{"compound": "amorphous In-Ga-Zn oxide (In:Ga:Zn = 2:2:1)", "system": "O atom (bonded to 2 In and 1 Ga; 3.55 Å from the defect) at interstitial H (charge -1; as a hydroxyl; nearest metals Zn at 2.5 Å, In at 2.6 Å, In at 2.6 Å, Zn at 2.9 Å and Ga at 3.0 Å)", "method": "r²SCAN", "remark": "such values missed their lab check; a learned potential made the glass; metals trap two of the electrons, and in HSE06 such forms are almost never as stable as charge +1; includes a lasting rearrangement of the glass", "¹⁷O C_Q [MHz]": 4.92, "EFG asymmetry parameter η": 0.83}
{"compound": "amorphous In-Ga-O with In:Ga = 1:5", "system": "O atom (bonded to 3 Ga; 3.06 Å from the defect) at an O vacancy holding one H (charge +1; as H on metal; the missing O was bonded to 3 Ga; nearest metals Ga at 1.9 Å, Ga at 2.1 Å, Ga at 2.3 Å, In at 3.0 Å and Ga at 3.4 Å)", "method": "r²SCAN", "remark": "such values missed their lab check; a learned potential made the glass", "¹⁷O C_Q [MHz]": 7.42, "EFG asymmetry parameter η": 0.11}
{"compound": "amorphous 2:3:1 indium-gallium-zinc oxide", "system": "O atom (bonded to 2 In, 1 Ga and 1 Zn; 3.32 Å from the defect) at an O vacancy (charge +2; the missing O was bonded to 1 In, 1 Ga and 1 Zn; nearest metals In at 2.8 Å, Zn at 2.9 Å, Ga at 3.1 Å, In at 3.3 Å and Ga at 3.5 Å)", "method": "LAK on r2SCAN geometries", "remark": "such values missed their lab check; a learned potential made the glass; includes a lasting rearrangement of the glass", "¹⁷O C_Q [MHz]": -2.65}
{"compound": "amorphous In-Ga-O with In:Ga = 2:1", "system": "O atom (bonded to 2 In and 2 Ga; 2.64 Å from the defect) at an O vacancy (charge +2; the missing O was bonded to 3 In and 1 Ga; nearest metals Ga at 2.1 Å, In at 2.2 Å, In at 2.6 Å, In at 2.6 Å and Ga at 3.3 Å)", "method": "r²SCAN", "remark": "such values missed their lab check; a learned potential made the glass", "¹⁷O C_Q [MHz]": 2.01, "EFG asymmetry parameter η": 0.49}
{"compound": "amorphous Ga-Zn-O with Ga:Zn = 5:1", "system": "O atom (neighbours Ga at 1.87 Å (which has 4 O), Ga at 1.91 Å (4 O), Ga at 1.93 Å (4 O); 1.81 Å from the defect) at an O vacancy (charge +2; the missing O was bonded to 2 Ga and 2 Zn; nearest metals Ga at 2.2 Å, Ga at 2.4 Å, Zn at 2.5 Å, Zn at 2.7 Å and Ga at 3.0 Å)", "method": "LAK on r2SCAN geometries", "remark": "such values missed their lab check; a learned potential made the glass; includes a lasting rearrangement of the glass", "¹⁷O C_Q [MHz]": 3.82, "EFG asymmetry parameter η": 0.80}
{"compound": "amorphous 1:1:4 indium-gallium-zinc oxide", "system": "O atom (bonded to 4 Zn at 1.92 to 2.03 Å), defect-free, quenched sample 4", "method": "HSE06 on r2SCAN geometries", "remark": "such values missed their lab check; a learned potential made the glass", "¹⁷O C_Q [MHz]": 1.63}
{"compound": "amorphous 1:1:2 indium-gallium-zinc oxide", "system": "O atom (bonded to 1 In, 1 Ga and 2 Zn; 3.01 Å from the defect) at an O vacancy holding one H (charge -1; as H on metal; the missing O was bonded to 3 In and 1 Zn; nearest metals Zn at 1.9 Å, In at 2.2 Å, In at 2.6 Å, In at 3.1 Å and Zn at 3.7 Å)", "method": "HSE06 on r2SCAN geometries", "remark": "such values missed their lab check; a learned potential made the glass; metals trap two of the electrons, and in HSE06 such forms are almost never as stable as charge +1; includes a lasting rearrangement of the glass", "¹⁷O C_Q [MHz]": -2.15}
{"compound": "low-density amorphous InGaZnO4 (5.24 g/cm³)", "system": "O atom (bonded to 4 In; 3.52 Å from the defect) at interstitial H (charge +1; as a hydroxyl; nearest metals Zn at 2.4 Å, Zn at 2.4 Å, In at 2.7 Å, In at 2.7 Å and In at 2.7 Å)", "method": "LAK on r2SCAN geometries", "remark": "such values missed their lab check; a learned potential made the glass; the sign means little, as η is near 1", "¹⁷O C_Q [MHz]": -1.61}
{"compound": "amorphous In-Ga-Zn oxide (In:Ga:Zn = 10:1:1)", "system": "O atom (bonded to 4 In; 3.01 Å from the defect) at an O vacancy (charge +2; the missing O was bonded to 3 In; nearest metals In at 1.7 Å, In at 2.3 Å, In at 2.4 Å, In at 3.1 Å and In at 3.3 Å)", "method": "r²SCAN", "remark": "such values missed their lab check; a learned potential made the glass; includes a lasting rearrangement of the glass; the sign means little, as η is near 1", "¹⁷O C_Q [MHz]": 2.63, "EFG asymmetry parameter η": 0.91}
{"compound": "a-Ga2O3", "system": "O atom (bonded to 3 Ga; 2.59 Å from the defect) at an O vacancy holding two H (charge 0; as two H on metals; the missing O was bonded to 4 Ga; nearest metals Ga at 1.8 Å, Ga at 2.1 Å, Ga at 2.2 Å, Ga at 2.3 Å and Ga at 3.2 Å)", "method": "HSE06 on r2SCAN geometries", "remark": "such values missed their lab check; a learned potential made the glass", "¹⁷O C_Q [MHz]": 4.76}
{"compound": "amorphous 2:1:2 indium-gallium-zinc oxide", "system": "O atom (bonded to 1 In, 2 Ga and 1 Zn at 1.84 to 2.32 Å), defect-free, quenched sample 2", "method": "r2SCAN with semicore states", "remark": "such values missed their lab check; a learned potential made the glass", "¹⁷O C_Q [MHz]": 2.42}
{"compound": "amorphous In-Zn-O with In:Zn = 1:2", "system": "O atom (bonded to 2 In and 1 Zn; 2.49 Å from the defect) at an O vacancy (charge +2; the missing O was bonded to 2 In and 2 Zn; nearest metals In at 2.2 Å, Zn at 2.3 Å, Zn at 2.4 Å, In at 2.6 Å and Zn at 3.4 Å)", "method": "HSE06 on r2SCAN geometries", "remark": "such values missed their lab check; a learned potential made the glass; includes a lasting rearrangement of the glass", "¹⁷O C_Q [MHz]": 6.23}